- clean Cu(100), ordered monolayer of the carboxylic acid C9H18O2 (R-COOH → RCOO* + ½ H2, R = octyl), packing density 4.51 molecules/nm², 2 per supercell: rev-vdW-DF2 (remark: not checked against measurements) ΔE$_{rxn}$ per molecule (vs uncoated surface + gas, negative if favourable) -1.53 eV, monolayer formation energy per unit area from the uncoated surface and the gas (negative if favourable) -6.9 eV/nm², work function of the surface without the monolayer 4.81 eV